Computed values

Compound; Symmetry; Case; Theory; Remark; Result
3C-SiC; F-43m; La on C's site, charge +3, La relaxed off the site, no free-carrier scattering, 1e20 defects/cm³; r2SCAN + T-matrix and Boltzmann transport; "this method missed its lab check on dopants that give free carriers; the defect's scattering is probably a little low; may not be converged in the phonon mesh"; "lattice thermal conductivity suppression (1 − κ_L/κ_L,0) at 300 K 74 %; defect-induced thermal resistivity at 300 K 5.6 m K/kW"
gas-phase dissociative attachment (e + MoO(NH₂)₂ → NH₂⁻ + MoO(NH₂)); -; -; PBE0-D3(BJ)//ωB97X-D3(BJ); "not checked against measurements; a ground state's spin is unsure"; thermodynamic energy threshold E_thr at 0 K 2.89 eV
elementary step Me-amd_ads + CH₃CH₂OH_ads → HMe-amd_ads + CH₃CH₂O_ads on the (111) facet of Rh; -; HMe-amd: N,N'-dimethylacetamidine, Me-amd: N,N'-dimethylacetamidinate; rev-vdW-DF2; this method missed its lab check; reaction barrier referenced to the separately adsorbed reactants 0.19 eV
clean W(110) surface; -; "reaction C3H9Si* + H2O → C3H10OSi + H* at a full inhibitor layer of chlorotrimethylsilane (bound by SiMe3Cl → SiC3H9* + Cl*; 2.0 per nm²), 1.48 nm² surface unit cell, gas-phase pressure of 10 Pa"; transition-state theory on rev-vdW-DF2//r2SCAN+rVV10; "r2SCAN+rVV10 missed its lab check on layers' densities and losses; a higher saddle may lie on the way; includes a rearrangement of the surface; with estimated vibrations"; "log10 of the site-normalised net rate (s⁻¹) at 150 °C, parallel reactions not considered -5.6; log10 of the site-normalised net rate (s⁻¹) at 250 °C, parallel reactions not considered -2.0; log10 of the site-normalised net rate (s⁻¹) at 350 °C, parallel reactions not considered 0.2; log10 of the site-normalised net rate (s⁻¹) at 450 °C, parallel reactions not considered 0.7"
alpha-Ga₂O₃; No. 167; P(O) defect, atoms exchanged with reservoirs of the pure elements; HSE; "an unsure finite-size correction; not checked against measurements"; formation energy at the VBM for charge state +7 -11.02 eV
gaseous ZnMe(O2CH)⁻; -; doublet, anion of: (formato)(methyl)zinc; ωB97X-D3(BJ); -; "Hirshfeld charge on Zn 0.03 e; sum of Hirshfeld atomic charges over the CH3 ligand -0.40 e; Hirshfeld charge on the formato ligand -0.63 e; integrated spin density on the Zn atom (Hirshfeld partitioning) 0.77; spin population on the CH₃ ligand from Hirshfeld analysis 0.15; Hirshfeld spin population on the formato ligand 0.09"
second transition state in the aqueous cleavage of the Si-N bond of Si(NHSiH3)2(OH)-NHSiH3 (a cluster model of silicon nitride) by F⁻; -; "3 further explicit waters, etchant at 1 mol/L, associative path; at this point: H transfer"; B3LYP-D4/C-PCM; -; "distance between the central Si and the leaving N 1.920 Å; imaginary frequency (absolute value) 946 cm^-1"
a-InGaZnO₄; -; "Ga atom (bonded to 4 O; 3.38 Å from the defect) at an O vacancy holding two H (charge +2; as one H on metal and a hydroxyl; the missing O was bonded to 2 In and 1 Zn; nearest metals In at 2.0 Å, In at 2.3 Å, Zn at 2.7 Å, Ga at 3.4 Å and Ga at 3.6 Å)"; r²SCAN; "not checked against measurements; a learned potential made the glass; the structure isn't a minimum in HSE06; without the cell's charged background, about 0.2 eV higher per unit of positive charge; with the core hole its sign may differ"; "initial-state contribution to the Ga 1s binding energy shift from the average over Ga atoms in the defect-free film -0.11 eV; initial-state Ga 1s core-level shift (CLS) from the same atom's binding energy in the pristine structure 0.15 eV"
electron-impact ion-pair formation from gas-phase Lu(OH) giving Lu⁺ + OH⁻; -; -; ωB97M-V//ωB97X-D3(BJ); not checked against measurements; thermodynamic energy threshold E_thr at 0 K 9.57 eV
gas-phase reaction SiCl3(OMe) → SiHCl3 + HCHO; -; -; r2SCAN-D4//PBE0-D3(BJ); not checked against measurements; one-step enthalpic barrier at 298 K 323.9 kJ mol⁻¹
amorphous multicomponent oxide with In, Ga and Zn cations in a mole ratio of 10:1:1; -; "O atom (neighbours In at 2.11 Å (which has 5 O), In at 2.12 Å (6 O), In at 2.14 Å (6 O); 2.59 Å from the defect) at interstitial H (charge -1; as H on metal; nearest metals Zn at 1.8 Å, In at 2.0 Å, In at 2.1 Å, Zn at 3.2 Å and In at 3.3 Å)"; r²SCAN; "not checked against measurements; a learned potential made the glass; usually not the lowest form at this charge; without the cell's charged background, about 0.2 eV higher per unit of positive charge; with the core hole its sign may differ"; "initial-state contribution to the O 1s binding energy shift from the average over O atoms in the defect-free film -0.59 eV; initial-state O 1s core-level shift (CLS) from the same atom's binding energy in the pristine structure -0.28 eV"
originally bare (101̄0) face of wurtzite-type ZnO after uptake of 1.5 HF molecules per square nanometer; -; removal of one surface atom as ZnF2(g), surface unit cell of 1.34 nm²; HSE06//r2SCAN+rVV10; "not checked against measurements; an upper bound"; ΔE_removal at the most favorable site found, with any ligands drawn from the surface 3.24 eV
OH-terminated amorphous Al₂O₃ (7.2 OH nm⁻²); -; "surface Al atom (bonded to 5 O, and to O of the adsorbate; 2.0 Å below the adsorbate-free surface's top heavy atom) beside intact adsorbed MeOH, areal coverage of 0.90 per square nanometer"; PBEsol ΔSCF on r2SCAN+rVV10 geometries; "one small patch, and a learned potential made the glass; the surface is metastable, as it has a lower form; its calibration, in a metal, may not carry over"; Al 2p3/2 core ionization energy (relative to the vacuum level of the surface with no adsorbate, calibrated using one experimental peak) 79.66 eV
N dangling bond (backed by two Si) near the interface of Si₃N₄ on the polar faces of Al₀.₂₅Ga₀.₇₅N; -; 3.3 Å into the amorphous Si3N4 from interface 2, the N face, (000-1), of Al0.25Ga0.75N against Si3N4, total charge 0, reaction: N• + H2 → N-H + H; RPBE; "one path at one site in one model; the released atom ends up bonded, not free; more than one step, with one saddle converged; the reactants have a lower arrangement; not checked against measurements"; energy barrier from the initial state to the transition state 0.31 eV
amorphous HfO₂ surface with an OH density of 6.7 nm⁻²; -; reaction WF6 → WF5* + F*, 1.19 nm² surface unit cell; HSE06-D3(BJ)//r2SCAN+rVV10; "r2SCAN+rVV10 missed its lab check on barriers; a higher saddle may lie on the way; one patch of a glass that a learned potential made; other bonds change too"; E_TS − E(separated reactants) -1.66 eV
gaseous OsF2⁺; -; sextet, cation of: osmium difluoride; ωB97X-D3(BJ); -; "harmonic wave number ν̃ of vibration 1 of 4 in order of increasing energy 86 cm^-1; harmonic wave number ν̃ of vibration 2 of 4 in order of increasing energy 90 cm^-1; harmonic wave number ν̃ of vibration 3 of 4 in order of increasing energy 749 cm^-1; harmonic wave number ν̃ of vibration 4 of 4 in order of increasing energy 765 cm^-1"
cubic BAs; No. 216; Oᵢ defect, neutral defects at 1e20 cm⁻³; PBEsol (partly with r2SCAN force constants) + T-matrix and Boltzmann transport; "the same calculation in r2SCAN missed its lab check; from a small supercell, whose images affect the defect strongly; rough, as an atom is too loosely held to be harmonic"; "average phonon-defect scattering rate at 1.5 THz due to force-constant changes only 0.17 ns⁻¹; average phonon-defect scattering rate at 2 THz due to force-constant changes only 54 ns⁻¹; average phonon-defect scattering rate at 3 THz due to force-constant changes only 7.7 ns⁻¹; average phonon-defect scattering rate at 4 THz due to force-constant changes only 29 ns⁻¹; average phonon-defect scattering rate at 6 THz due to force-constant changes only 34 ns⁻¹; average phonon-defect scattering rate at 8 THz due to force-constant changes only 35 ns⁻¹"
clean Ir(111) surface; -; "C atom (in C6H5CoO; bonded to O and Co, and to Ir of the surface) of the adsorbed product of the step CoCp(CO)2 → Co(C5H5)(CO)* + CO*, areal coverage of 0.98 per square nanometer"; r2SCAN ΔSCF on r2SCAN+rVV10 geometries; "its lab check passed, but had no case like this; the product may have lower forms"; C 1s binding energy (referenced to the Fermi level, calibrated to one measured line) 285.65 eV
wurtzite AlN; -; As(N) defect, defect conc. 1E20/cm3, q = +2, 2 unpaired e⁻, directional avg., excl. free-carrier scattering; r2SCAN + T-matrix and Boltzmann transport; "this method missed its lab check on dopants that give free carriers; the defect's scattering is probably a little low; leaves out scattering by the defect's spin or reorientation; rough, as its electronic state depends on the k-points"; "thermal conductivity (lattice part, 200 K) 107 W/m·K; thermal conductivity (lattice part, 400 K) 72.5 W/m·K; thermal conductivity (lattice part, 600 K) 56.7 W/m·K"
ScOs₃B₄; No. 63; relaxed using the r2SCAN functional, a the shortest axis and b the longest; r2SCAN + SOC + Boltzmann transport with a constant mean free path; not checked against measurements; "orbital MR (B ⊥ I, Bλ = 100 T nm, three-axis average) 0.58 %; orbital MR (B ⊥ I, Bλ = 1000 T nm, three-axis average) 30 %; orbital LMR at B × MFP = 100 T nm (mean of three axes) 0.18 %; orbital LMR at B × MFP = 1000 T nm (mean of three axes) 5.1 %"
gaseous V(SiH3)Cl2; -; name: dichloro(silyl)vanadium; ωB97M-V//ωB97X-D3(BJ); not checked against measurements; adiabatic ionization energy (rearranged cation) 7.18 eV
O vacancy near the interface of amorphous HfO₂ on single-layer WS₂; -; interface 1, 4.2 Å into a-HfO₂, site CN = 3 (Hf), ε_F at VBM of ML-WS₂, μ set by the O₂ molecule; HISS; "one site in one model; a lower structure may be missing; not checked against measurements"; ΔE_f, charge state +2 1.48 eV
amorphous In-Ga-Zn oxide (In:Ga:Zn = 2:1:1); -; "O atom (bonded to 2 In and 1 Ga; 3.69 Å from the defect) at an O vacancy (charge +2; the missing O was bonded to 4 In; nearest metals In at 2.1 Å, In at 2.2 Å, In at 2.6 Å, In at 2.9 Å and In at 3.5 Å)"; r²SCAN; "not checked against measurements; a learned potential made the glass; without the cell's charged background, about 0.2 eV higher per unit of positive charge; with the core hole its sign may differ"; "initial-state contribution to the O 1s binding energy shift from the average over O atoms in the defect-free film 0.09 eV; initial-state O 1s core-level shift (CLS) from the same atom's binding energy in the pristine structure 0.29 eV"
clean (100) surface of TiN; -; reaction Si2H6 → SiH3* + SiH3* (dissociative adsorption), surface cell area 1.16 nm²; RPBE//r2SCAN+rVV10; r2SCAN+rVV10 missed its lab check on barriers; "E_a from the adsorbed state 0.37 eV; saddle-point energy relative to the separated reactants 0.64 eV; activation energy for the back reaction 0.22 eV; overall reaction barrier, maximum energy rise from any state to a subsequent state 0.64 eV"
reaction cyclo[CCCHCHCH]* → CCHCHCHC* on Mo(110) precovered with 10.7 O per nm²; -; 1.12 nm² surface supercell; optB88-vdW//rev-vdW-DF2; "the same calculation in rev-vdW-DF2 missed its lab check on clean surfaces' barriers; the layer rearranges into a higher form than its reference, and a lower one may exist; the layer has a lower arrangement that the search missed; the barrier may be far too high, as the path may not begin at the reactant's lowest pose"; reverse activation barrier from the adsorbed product 1.25 eV
Au; No. 225; migration of a substitutional Pd impurity atom into a neighboring V_Au, 2.92 Å hop along (0, 0.5, 0.5) in fractional coordinates; PBEsol + a wind-force scattering model; the same calculation in r2SCAN missed its lab check; wind effective valence times resistivity, K, with the current parallel to the atomic jump (negative sign for a wind force along the electron flow) -69 μΩ·cm
an isolated pair of neutral Cl and Tl atoms; -; lowest electronic state found, relative to the separate atoms; scalar-relativistic r2SCAN; not checked against measurements; "V(r = 0.3 Å) 8035.7 eV; V(r = 0.35 Å) 5423.9 eV; V(r = 0.4 Å) 3772.3 eV; V(r = 0.45 Å) 2683.0 eV; V(r = 0.5 Å) 1955.4 eV; V(r = 0.6 Å) 1110.2 eV"
a free-standing (101) film of 8 cation layers cut from polar orthorhombic (Pca21) Hf0.5Zr0.5O2; -; polar axis c, Hf and Zr in alternate planes, with 3 × (O replaced by NH) on each face per 37 Å² cell; r2SCAN+rVV10; "not checked against measurements; it may have no barrier to the lower form; only metastable"; "average bond length in cation layer 7 from the positive polar surface 2.137 Å; average bond length in cation layer 8 from the positive polar surface 2.103 Å"
tetragonal rutile SnO₂; -; (Nb(Sn)–Al(Sn)) defect complex, defect charge of 0; r²SCAN; -; "Bader charge on a single Sn atom at 4.5 Å from the defect centre 2.56 e; Bader charge on a single Sn atom at 4.6 Å from the defect centre 2.56 e; Bader charge on a single Sn atom at 4.9 Å from the defect centre 2.57 e"
bare NiAl (110) substrate; -; "surface Ni atom (bonded to 6 Al and 4 Ni, and to Si of the adsorbate; 0.1 Å below the adsorbate-free surface's top heavy atom; one of 2 alike) beside intact adsorbed SiF2, areal coverage of 1.08 per square nanometer"; RPBE ΔSCF on r2SCAN+rVV10 geometries; its lab check passed, but had no case like this; "Ni 2p3/2 binding energy (referenced to the Fermi level, calibrated to one measured line) 853.15 eV; Ni 2p3/2 BE shift from the substrate signal 0.28 eV"
In substituting for one Sc atom at a depth of 0.2 Å in Al/Sc-terminated Al₃Sc(111); -; off-site relaxation of In; rev-vdW-DF2; -; "height of In relative to the top atomic plane of the clean surface 0.70 Å; displacement Δr of In from its nominal lattice site 0.94 Å; r(In–nearest Al) 3.02 Å; QTAIM charge of In -0.19 e; largest atomic displacement in the host lattice 0.11 Å"
gas-phase reaction MoOBr4 → MoBr4 + O; -; -; PBE0-D3(BJ); not checked against measurements; "DH_298 (bond dissociation enthalpy) 427.1 kJ mol⁻¹; ΔrS(298 K, 1 bar) 144 J/(mol K)"